amorphous Si3N4 with 4.3 NH2 and 4.3 NH per nm², butylamine adsorbed, 1.16 nm² cell; r²SCAN+rVV10 (remark: one patch of a glass that a learned potential made; the slab has a lower form); shortest distance from the molecule's N to the surface's Si 2.08 Å; shortest distance from the molecule's H to the surface's N 2.15 Å; net Bader charge of the adsorbed molecule -0.01 e